* Na<sub>2</sub>TeO<sub>4</sub> (sodium tellurate) (Pbcn, no. 60): r²SCAN+rVV10 shear modulus 36 GPa, Young's modulus 93 GPa
* Hg<sub>5</sub>Gd (Cmmm, no. 65): DFT-r2SCAN bulk modulus 53 GPa
* (100) In<sub>2</sub>Ba<sub>3</sub>O<sub>5</sub>Cl<sub>2</sub> surface (I4/mmm, no. 139), atoms: as cut, against: CdTe: band alignment in G0W0 (on r²SCAN's bands) ionisation energy by G0W0 5.40 eV, electron affinity by G0W0 1.89 eV, barrier for electrons from CdTe by G0W0 2.60 eV, barrier for holes from CdTe by G0W0 -0.89 eV, limiting barrier from CdTe by G0W0 -0.89 eV
* Bi4O7 (P-1): r²SCAN for the defects, against the other code's G0W0 band edges p-type doping limit above G0W0's valence-band top 0.89 eV